First-principles data

| crystal | space group | system | functional | remark | result |
|---|---|---|---|---|---|
| H elimination from adsorbed Si3H8 to adsorbed SiH3SiH2SiH2 on Si-terminated PtSi(011) (lattice axes b < a < c) carrying 6.3 Cl/nm² | - | 1.58 nm² cell | r2SCAN+rVV10//rev-vdW-DF2 | not checked against measurements; the surface itself rearranges | ΔE_rxn (species adsorbed separately) 0.06 eV |
| monoclinic BiSbTe3 | P2/m | substitutional Cr on the Sb site, an ordered alloy | r2SCAN+rVV10 | - | Bader charge on Cr for defect charge state q = 0 1.04 e; Bader charge on Cr for defect charge state q = -1 0.95 e |
| gaseous Y(NH2)(NMe2)2⁺ | - | doublet, cation of: amidobis(dimethylamido)yttrium | ωB97X-D3(BJ) | - | min. Hirshfeld spin pop., single NMe2 ligand 0.03; highest net Hirshfeld spin carried by any one N(CH3)2 ligand 0.95 |
| first intermediate in the aqueous cleavage of the Si-O bond of Si(OH)2-O in the ring Si(OH)2O(SiH2O)4 (a cluster model of SiO2) by HF with HCl | - | 3 further explicit waters, etchant at 1 mol/L, its parts already together, associative path; at this point: adduct | ωB97M-V/SMD//B3LYP-D4 | - | Wiberg bond order (WBO) of the silicon–oxygen bond to the leaving group 0.51; IAO partial charge of the central Si 1.91 e; IAO-derived partial atomic charge on the O being displaced -0.98 e; Si–F Wiberg index for the newly created bond 0.50 |
| bare Cu(110) substrate | - | ordered monolayer of the carboxylic acid C5H10O2 (R-COOH → RCOO* + ½ H2, R = butyl), 3.72 molecules per nm², 1 per cell | r2SCAN+rVV10 on rev-vdW-DF2 geometries | not checked against measurements; a thicker slab binds a little more weakly | ΔE_rxn per molecule (vs uncoated surface + gas, negative if favourable) -1.67 eV |
| MgO | - | substitutional Li on the Mg site neighboring substitutional B on the Mg site, charge -1, spin 1/2, about Cs symmetry, nucleus: O with 1 B at 1.51 Å, 4 Mg at 2.07 to 2.33 Å and 1 Li at 2.13 Å, 1.51 Å from the atom with the most spin, mean of 2 alike | HSE | - | PAW-sphere p spin population of the atom 0.024 electrons |
| perfect face-centred cubic Au | - | pulled normal to (111) at 0 K with the lateral lattice held and no shear, in its smallest cell, which allows no slip | RPBE | not checked against measurements | peak normal stress σ_max in an ab initio tensile test 9.9 GPa |
| clean monoclinic HfO2(-111) surface | - | surface Hf atom (bonded to 6 O, and to Cl of the adsorbate; 0.9 Å below the adsorbate-free surface's top heavy atom; one of 3 alike) beside intact adsorbed Si2Cl6, coverage 0.76 per nm² | r2SCAN on r2SCAN+rVV10 geometries | at best metastable, as a reacted form is lower | ground-state q_Bader(Hf) 2.63 e; q_Bader(Hf) with the core hole (hole charge included) 2.75 e; range of initial-state Hf 4f7/2 core-level shifts among like atoms (max − min) 0.07 eV |
| HfZrO4 | Pc | W on Hf's site next to a vacancy of O, polar orthorhombic phase, Hf and Zr in alternate (001) planes, charge 0, spin 1, on the O site with 2 Hf and 2 Zr at a mean 2.19 Å, about C1 symmetry, nucleus: Zr with 7 O at 2.04 to 2.29 Å, 3.46 Å from the atom with the most spin | PBEsol on HSE06 geometries | hardly checked against measurements for such a metal; the isotropic part lacks core polarization | ⁹¹Zr anisotropic hyperfine coupling constant b (A∥ = a + 2b) -0.29 MHz |
| aqueous-phase reaction of HF2⁻/NH4⁺ with the low-k OSG model cluster Si(OSiH3)2(CH3)–OSiH3 that breaks the Si–O bond | - | 3 further explicit waters, etchant at 1 mol/L, its parts already together, an alternative to the lowest path found, associative path | r2SCAN-D4/SMD//B3LYP-D4 | this method missed its lab check | overall free-energy barrier ΔG‡ (25 °C, largest climb from the reactants or any earlier minimum) 61.8 kJ/mol |
| clean Si(111)(2×2) with adatoms | - | band of the antisymmetric Ge-H stretch of GeH3 bonded to Si (2 modes per cell) at the reacting site after the step GeH4(g) → GeH3* + H* (at an adatom and the nearest rest atom (bare Si and bare Si)), 1.5 nm² cell | rev-vdW-DF2 | not checked against measurements; the product may have lower forms | out-of-plane IR intensity per cell 0.6 km/mol |
| Sb2Te3 | R-3m | tetradymite structure, in tension along [10-10], other stresses relaxed | r2SCAN+rVV10 | not checked against measurements; approximate; only a few wavevectors were tested | Cauchy stress at the first lattice instability (soft-phonon type) 2.86 GPa; nominal tensile strain at the onset of instability 5.5 % |